Calculated properties

When a 2D sheet of GaTe (gallium telluride) (two layers, parallel, Te over a hollow) is calculated with PBE+D3(BJ), the bilayer E_bind per unit area is 0.305 J m⁻².

We ran PBE+D3 on a 2D sheet of ordered In0.5Ga0.5Se (two layers, turned 180°, Se over Se) (remark: doubtful: it includes the strain energy of another functional's geometry) and found that its bilayer E_bind per unit area is 0.183 J m⁻².

We ran PBE+D3 on a sheet of Bi2Se3 (two layers, parallel, Se over Se) and found that its bilayer E_bind per unit area is 0.198 J m⁻².

We ran PBE+D3(BJ) on a sheet of GaS (two layers, parallel, S over S) and found that its bilayer E_bind per unit area is 0.187 J m⁻².